Calculated properties

According to r2SCAN+D3(BJ), TiPt2SSe5 [Cm] has an atomic volume of 21 Å³ per atom.